Simulation summary

crystal & symmetry & case & method & result \\
\hline
CsCl-type PdCu & - & - & HSE06 & density of states within about 0.4 eV of the Fermi energy 0.374 states/eV per atom \\
VSnS4 & P21/c & neutral S-on-V antisite, 24-atom cell & BLYP & density of states within about 0.4 eV of the Fermi energy 0.404 states/eV per atom; spin polarization near the Fermi level 18.38 %; cell spin magnetic moment 1.484 μB; highest spin magnetic moment among all atomic sites 1.127 μB \\
Mg7ScRh2Ag6 & I4mm & - & r2SCAN & density of states within about 0.4 eV of the Fermi energy 0.315 states/eV per atom; energy relative to the composition-weighted average of Sc4RhAg3 and Mg4RhAg3 in their P4/mmm forms -28.71 meV/atom \\
CaCuO2 & Cmcm & neutral copper monovacancy, supercell of 32 atoms & r2SCAN & density of states within about 0.4 eV of the Fermi energy 0.135 states/eV per atom \\
Y2SiSe & P4/mmm & neutral yttrium monovacancy (next to 2 Se and 4 Si), supercell of 32 atoms & r2SCAN & density of states within about 0.4 eV of the Fermi energy 0.322 states/eV per atom \\
Hf3Nb4C2N5 & Cm & - & rev-vdW-DF2 & density of states within about 0.4 eV of the Fermi energy 0.332 states/eV per atom \\
MoVS3Te & P3m1 & I substituting for Te (next to 3 Mo), 25% I & r²SCAN+rVV10 & density of states within about 0.4 eV of the Fermi energy 0.304 states/eV per atom; spin polarization near the Fermi level -11.38 %; cell spin magnetic moment 3.759 μB; highest spin magnetic moment among all atomic sites 1.180 μB \\
Ni3In2 & P63/mmc & - & PBEsol & density of states within about 0.4 eV of the Fermi energy 0.622 states/eV per atom; VRH shear modulus G 59.65 GPa; Hill-averaged Young's modulus 154.4 GPa; C11 227.7 GPa; C12 107.0 GPa; C13 57.91 GPa \\
YNi2GeP & I4mm & neutral phosphorus self-interstitial, supercell of 25 atoms & v2-sregTM & density of states within about 0.4 eV of the Fermi energy 0.421 states/eV per atom \\
HfZrTa2Se8 & Cm & antimony at the selenium position (site 6 of 8), 1 out of 16 & rVV10 & density of states within about 0.4 eV of the Fermi energy 0.407 states/eV per atom \\
Ba2MgZn3Ga4 & C222 & gold at the zinc position (5-fold site), 1 out of 9 & r2SCAN & density of states within about 0.4 eV of the Fermi energy 0.488 states/eV per atom \\
Hf2Zr7 & P-62m & - & optPBE-vdW & density of states within about 0.4 eV of the Fermi energy 1.183 states/eV per atom \\
Zr6FeSi2 & P31m & lead at the silicon position, 1 out of 6 & r2SCAN & density of states within about 0.4 eV of the Fermi energy 0.995 states/eV per atom \\
CuFeSb & R-3m & lithium at the copper position (6-fold site), 1 out of 8 & LDA & density of states within about 0.4 eV of the Fermi energy 0.757 states/eV per atom; spin polarization near the Fermi level -39.47 %; cell spin magnetic moment 13.62 μB; highest spin magnetic moment among all atomic sites 1.860 μB \\
Ti6Cu4In3Pb3 & Amm2 & - & r2SCAN & density of states within about 0.4 eV of the Fermi energy 0.639 states/eV per atom \\
Zr2V3Ir & P63/mmc & Hf substituting for Zr, 25% Hf & r2SCAN & density of states within about 0.4 eV of the Fermi energy 0.922 states/eV per atom \\
Ta2Mo2Se5Te3 & P3m1 & neutral selenium monovacancy (site 2 of 5), supercell of 36 atoms & HSE06 & density of states within about 0.4 eV of the Fermi energy 0.156 states/eV per atom; spin polarization near the Fermi level -44.12 %; cell spin magnetic moment 5.52 μB; highest spin magnetic moment among all atomic sites 0.540 μB \\
La6NiSn2 & Fm-3m & zinc at the nickel position, 1 out of 4 & HSE06 & density of states within about 0.4 eV of the Fermi energy 0.846 states/eV per atom \\
La2Cu4Ga3Sn & C222 & - & N12 & density of states within about 0.4 eV of the Fermi energy 0.571 states/eV per atom \\
Co6NiGe4 & P3m1 & neutral Co vacancy (site 5 of 6), 33-atom cell & r2SCAN & density of states within about 0.4 eV of the Fermi energy 0.702 states/eV per atom; spin polarization near the Fermi level -46.03 %; cell spin magnetic moment 20.96 μB; highest spin magnetic moment among all atomic sites 1.798 μB \\
Mo2RuAl5 & P4/mmm & neutral ruthenium monovacancy, supercell of 32 atoms & PBEsol & density of states within about 0.4 eV of the Fermi energy 0.662 states/eV per atom \\
Ba2Al7Ge & P-4m2 & neutral aluminum monovacancy (site 4 of 5), supercell of 40 atoms & r2SCAN & density of states within about 0.4 eV of the Fermi energy 0.297 states/eV per atom \\
Ca2Y2Au3 & R-3m & neutral yttrium monovacancy, supercell of 28 atoms & r2SCAN & density of states within about 0.4 eV of the Fermi energy 0.716 states/eV per atom \\
BaPt4Al6 & P-6m2 & neutral aluminum monovacancy (11-fold site), supercell of 33 atoms & PBEsol & density of states within about 0.4 eV of the Fermi energy 0.395 states/eV per atom \\